DFT results

Formula; Symmetry; Method; Electron effective mass m_n* (density of states) [m_e]; N_c at 300 K [cm⁻³]; Spacing of the two lowest CBs [eV]; Effective mass of holes [m_e]; Hole DOS effective mass [m_e]; Effective valence band density of states (300 K) [cm⁻³]
Na2GeBr4; Pbam; r2SCAN+rVV10; 1.2; 3.4e+19; 0.00; 1.6; 5.1; 2.9e+20